Simulation summary

PBEsol gives Os on Al's site at the 1/2⟨110⟩ edge dislocation in Al in Fm-3m (Burgers vector 1/2⟨110⟩, line along ⟨112⟩, glide plane (111), one defect per 9.8 Å of line) a nearest-neighbor distance of Os at the dislocation core of 2.61 Å, a Löwdin Q(Os), core site of 0.13 e, a core-centre distance of the minimum-energy site of 4.7 Å and a ΔV/V (Voronoi) of its most favorable site in the clean core of -1.9 %.